Calculated properties

According to vdW-DF3-opt2, the Ta₂Nb₅ (0001) surface (No. 166) (6.6 Å slab) has a density of states within about 0.2 eV of the Fermi level of 1.094 states/eV per atom.

At the HSE06 level, the Ni₈P (110) surface (No. 139) (10.3 Å slab) (remark: doubtful: the cells may be in different spin or electronic states, so their differences needn't come from the stated change) shows a density of states within about 0.2 eV of the Fermi level of 0.267 states/eV per atom, a spin polarisation near the Fermi level of 8.19 % and a largest spin moment on one atom of 0.902 μB.

At the AM05 level, the (10-10) surface of Y3PTe2 (P-3m1) (7.1 Å film) shows a density of states within about 0.2 eV of the Fermi level of 0.838 states/eV per atom.

According to r2SCAN, the W₂C (112̄0) surface (No. 162) (5.2 Å slab) has a density of states within about 0.2 eV of the Fermi level of 0.493 states/eV per atom.

According to HISS, MnRh₂Al (No. 225) has a density of states within about 0.2 eV of the Fermi level of 0.205 states/eV per atom, a spin polarisation near the Fermi level of -18.21 % and a largest spin moment on one atom of 4.266 μB.

According to LDA, the Ta₂Rh₂In (001) surface (No. 139) (8.4 Å slab) has a density of states within about 0.2 eV of the Fermi level of 1.126 states/eV per atom.

At the PBEsol level, the SmCo₂Ge₂ (101) surface (No. 139) (11.0 Å slab) shows a density of states within about 0.2 eV of the Fermi level of 2.408 states/eV per atom, a spin polarisation near the Fermi level of 67.39 % and a largest spin moment on one atom of 5.601 μB.

At the r2SCAN level, the TiNbWAl (110) surface (No. 216) (4.5 Å slab) shows a density of states within about 0.2 eV of the Fermi level of 0.982 states/eV per atom.

At the HSE06 level, the WCuAl (112̄0) surface (No. 151) (8.8 Å slab) shows a density of states within about 0.2 eV of the Fermi level of 0.484 states/eV per atom.

At the HSE06 level, the YHfNi₂Al₄ (010) surface (No. 38) (8.1 Å slab) shows a density of states within about 0.2 eV of the Fermi level of 0.403 states/eV per atom.

At the r2SCAN level, a (110) thin film of Sc₅NiAg₄ (~9 Å thick, indexed on the ordered crystal's axes) shows a density of states within about 0.2 eV of the Fermi level of 0.911 states/eV per atom.

At the PBEsol level, a (110) film of Ti3WIr2 (about 9 Å thick ({110} on the underlying cubic axes)) shows a density of states within about 0.2 eV of the Fermi level of 0.919 states/eV per atom.

At the HSE12s level, the ScNi₂Ga (110) surface (No. 225) (4.2 Å slab) shows a density of states within about 0.2 eV of the Fermi level of 0.469 states/eV per atom.

According to HSE06, Ca₄RhAg₃ (No. 166) has a density of states within about 0.2 eV of the Fermi level of 0.349 states/eV per atom.

According to r2SCAN+SOC, ThZn₄ (No. 139) has a density of states within about 0.2 eV of the Fermi level of 0.449 states/eV per atom.

According to mBEEF, the LaY₂Cu (110) surface (No. 123) (9.9 Å slab) has a density of states within about 0.2 eV of the Fermi level of 1.169 states/eV per atom.